Simulation summary

With PBE0-D3(BJ)//ωB97X-D3(BJ), we obtain for gaseous ZnEt(OH) (name: ethyl(hydroxo)zinc) (remark: not checked against measurements) a VIE of 9.77 eV and an adiabatic ionisation potential (AIP) of 9.19 eV.